HSE06 gives Cs2OsH7 [C2/c] a calculated electronic band gap of 2.20 eV.